{"compound": "monoclinic V₂Sc₂AsP₃O₁₆", "space_group": "Cm", "method": "r²SCAN", "crystallographic density Dx [g/cm^3]": 3.715, "average nearest-neighbor distance [Å]": 1.640, "lattice constant a [Å]": 15.13, "length of lattice vector b [Å]": 5.337, "c-axis lattice parameter [Å]": 7.951, "conventional-cell β [deg]": 121.0}
{"compound": "trigonal Sn₄SiGe₃", "space_group": "P3m1", "method": "r²SCAN", "crystallographic density Dx [g/cm^3]": 5.284, "average nearest-neighbor distance [Å]": 2.533, "lattice constant a [Å]": 4.305, "c-axis lattice parameter [Å]": 14.11, "mean interatomic distance between germanium and its 4 nearest neighbouring atoms [Å]": 2.592, "mean interatomic distance between silicon and its 4 nearest neighbouring atoms [Å]": 2.569}